Crystal, Space group, System, Method, Remark, Result
4H-SiC, -, "Sr-for-C substitution (Sr_C), Wyckoff 2a site, 4-fold coordinated by Si, mean neighbour distance 1.89 Å", hybrid DFT (HSE06), -, "nearest-neighbour distance dNN of Sr (neighbour: Si), charge +1 2.53 Å; off-center displacement of Sr (charge state +1) 0.90 Å; nearest-neighbour distance dNN of Sr (neighbour: C), charge -1 2.51 Å; off-center displacement of Sr (charge state -1) 0.89 Å"
GeSi3, "P-4m2, no. 115", "Sr-for-Si substitution (Sr_Si), ordered alloy, Wyckoff position 2g with 2 Si and 2 Ge neighbors at an average distance of 2.38 Å", DD-RSH-CAM, this charge state isn't settled, "nearest-neighbour distance dNN of Sr (neighbour: Si), charge +1 2.90 Å; off-center displacement of Sr (charge state +1) 1.08 Å; nearest-neighbour distance dNN of Sr (neighbour: Si), charge 0 2.93 Å; off-center displacement of Sr (charge state 0) 1.11 Å; nearest-neighbour distance dNN of Sr (neighbour: Si), charge -1 3.00 Å; off-center displacement of Sr (charge state -1) 1.07 Å"